Simulation summary

According to r2SCAN, a (110) film of V4WRu (about 8 Å thick, with Rh for the outermost Ru) has a density of states N(E) averaged over approximately E_F ± 0.2 eV of 0.804 states/eV per atom, an electron spin polarization in an energy window around E_F of -7.44 % and a maximum atom-resolved spin moment of 1.209 Bohr magnetons.